Computed values

MACE-MPA-0 (machine-learned potential) run on ScZr2Au3Al3 (#38) finished: V/N = 18.8 Å³ per atom
r²SCAN+SOC run on AgCuF3 (Pm-3m) finished: average DOS within approximately ±0.2 eV of the Fermi level = 0.335 states/eV per atom
DFT (PBEsol) run on La4Sc2O (#139) finished: average DOS within approximately ±0.2 eV of the Fermi level = 1.317 states/eV per atom
DFT (PBEsol) run on Ge2SnSSe2 (#164) finished: formation energy = -0.30 eV/atom
SCAN run on SrMgAg2Ga2 (#164) finished: average DOS within approximately ±0.2 eV of the Fermi level = 0.368 states/eV per atom
PET-MAD-S 1.6 (machine-learned potential) run on Sn6Si3C (#160) finished: V/N = 26.5 Å³ per atom
MACE-MPA-0 (machine-learned potential) run on Mn2Co5Si (#55) finished: lowest zone-center optical phonon frequency (negative if imaginary) = 69.27 cm^-1
MACE-MPA-0 (machine-learned potential) run on HfNi6As (#123) finished: Voigt–Reuss–Hill shear modulus = 77.23 GPa, VRH Young's modulus = 202.3 GPa, single-crystal elastic constant C11 = 263.0 GPa, single-crystal elastic constant C12 = 130.8 GPa, single-crystal elastic constant C13 = 136.4 GPa, single-crystal elastic constant C33 = 258.4 GPa
HISS run on TiNbCo2Cu (#65) (remark: doubtful: it includes the strain energy of another functional's geometry) finished: energy relative to the Pmc21 ordering = 9.341 meV atom⁻¹
DFT (PBEsol) run on MgHg3Se2Te2 (#65) finished: average DOS within approximately ±0.2 eV of the Fermi level = 0.414 states/eV per atom
DFT (PBEsol) run on Hf5In11 (P4mm) finished: formation energy = -0.16 eV/atom
HSE06 hybrid DFT run on wurtzite-stannite Cu2ZnSiSe4, at 1 GPa finished: strong-absorption onset (α = 10 μm⁻¹) = 3.272 eV, reflectivity at 589 nm = 24.46 %, index of refraction at 589 nm = 2.956, absorption index k at 589 nm = 0.047, index of refraction at 193 nm = 2.632, absorption index k at 193 nm = 1.558
PBE0 run on CO2 (#136), at 2 GPa finished: calculated band-gap energy = 9.96 eV
PET-OMat-S (machine-learned potential) run on CdScPdNi (#131) finished: V/N = 16.6 Å³ per atom
r2SCAN meta-GGA run on SrZnSi (P-6m2) finished: average DOS within approximately ±0.2 eV of the Fermi level = 0.326 states/eV per atom, mean Fermi speed = 4.218 10⁵ m/s, Voigt–Reuss–Hill shear modulus = 41.73 GPa, VRH Young's modulus = 99.89 GPa, single-crystal elastic constant C11 = 133.8 GPa, single-crystal elastic constant C12 = 31.10 GPa
r2SCAN meta-GGA run on Rh2Mg3 (#164) finished: mass per unit volume = 5.219 g/cm3, average nearest-neighbor distance ⟨d_NN⟩ = 2.613 Å, lattice parameter along the a axis = 4.407 Å, lattice constant c = 5.273 Å, avg. 1NN shell distance (Mg site) = 2.854 Å
LDA+SOC run on CTe2 (P42/mnm) finished: calculated E_g^dir = 1.477 eV
PBE0 run on Al4Si2SeS (#1) finished: calculated band-gap energy = 1.45 eV
r2SCAN meta-GGA run on LiTi2PbO6 (#15) finished: Li-site bond length averaged over the 4 nearest neighbours = 2.017 Å
r2SCAN meta-GGA run on Ca5MnSe6 (C2/m) (remark: doubtful) finished: orientationally averaged effective hole mass (harmonic average) = 1.196 m_0
rSCAN run on Pd3Te8 (#148), +1.6% uniaxial strain along [0001] finished: average DOS within approximately ±0.4 eV of the Fermi level = 0.513 states/eV per atom
r2SCAN meta-GGA run on Fe5PdNi6 (Cmmm), -3% uniaxial strain along [100] finished: average DOS within approximately ±0.4 eV of the Fermi level = 0.648 states/eV per atom, spin polarisation near the Fermi level = -57.20 %, largest on-site spin moment = 3.008 Bohr magnetons
r2SCAN meta-GGA run on PbZrN2 (#166) finished: Θ_D (elastic) = 439.5 K
DFT (PBEsol) run on Cr2Ir (Fd-3m), +1% biaxial strain in the (001) plane, other dimensions held finished: average DOS within approximately ±0.2 eV of the Fermi level = 0.786 states/eV per atom, strain-induced change in total energy = 5.238 meV atom⁻¹, average of the two in-plane principal stresses (tension taken as positive) = 6.750 GPa
mTASK run on Au2GeSe3 (#36) finished: calculated band-gap energy = 1.59 eV
v2-sregTM run on NbSnS2Se2 (#164), +1% biaxial strain in the (0001) plane finished: average DOS within approximately ±0.2 eV of the Fermi level = 0.385 states/eV per atom
HSE12s+SOC run on Pb4GeS2Se3 (R-3m) finished: V/N = 26.5 Å³ per atom
DFT-LDA run on YPtSn (#216) finished: calculated band-gap energy = 0.00 eV
PBEsol+SOC run on MoTiSiC3 (#156) finished: average DOS within approximately ±0.2 eV of the Fermi level = 0.445 states/eV per atom
r2SCAN meta-GGA run on Ca2ZrO2Se2 (#139) finished: incompressibility = 83 GPa
r2SCAN meta-GGA run on Sc3TiPd4 (#139), -1% biaxial strain in the (001) plane finished: lattice parameter along the a axis = 4.582 Å, lattice constant c = 13.19 Å, mass per unit volume = 7.297 g/cm3, average nearest-neighbor distance ⟨d_NN⟩ = 2.794 Å, smallest first-neighbour distance of palladium = 2.773 Å, longest center-to-vertex distance in the Pd coordination polyhedron = 3.470 Å
rev-vdW-DF2 run on SnBr2O3S2 (#152) finished: V/N = 21.8 Å³ per atom